Calculated properties

WSe2 (2H polytype, P63/mmc) containing 3.2×10²⁰ P atoms per cm³ on 1% of its Se lattice sites, layered bulk, neutral dopants in a periodic supercell, undoped r2SCAN+rVV10 lattice parameters, without SOC / r2SCAN on r2SCAN+rVV10 geometries (remark: not checked against measurements) / undoped-host energy of the conduction valley 0.25 of the way from K toward H, measured from the CBM 0.255 eV / variation with doping of Ec − E_CBM for the valley at 0.25 of the way from K to H -0.005 eV / energy depth of the K valence valley under the valence band edge, undoped host 0.225 eV / change upon doping in how far the K valence valley lies below the VBM 0.026 eV